Within r2SCAN meta-GGA, an O atom (bonded to 3 In and 1 Zn; 3.14 Å from the defect) at interstitial H (charge -1; as a hydroxyl; nearest metals Zn at 2.4 Å, Zn at 2.5 Å, Zn at 2.7 Å, In at 3.2 Å and Ga at 3.3 Å) in underdense amorphous InGaZnO4 of density 5.53 g/cm³ (remark: not checked against measurements; a learned potential made the glass; it may ionize in a larger cell; metals trap two of the electrons, and in HSE06 such forms are almost never as stable as charge +1; includes a lasting rearrangement of the glass; without the cell's charged background, about 0.2 eV higher per unit of positive charge; with the core hole its sign may differ) is found to have an initial-state O 1s binding-energy shift (relative to its element's mean in the defect-free film) of 0.28 eV and an initial-state O 1s binding-energy shift (relative to the same atom without the defect) of 0.04 eV.
The etch step (*O)3Hf(OH) + HF(g) → (*O)3HfF + H2O(g) (HF replacing OH; Hf in place of the reacting Si atom) on α-cristobalite SiO2(101) with 4.9 single silanols per nm² (1.63 nm² cell) was studied in r²SCAN+rVV10 (remark: a lower adsorbed state, with the proton already passed, may exist), where its zero-point correction to the adsorption energy before reaction equals 0.1 eV.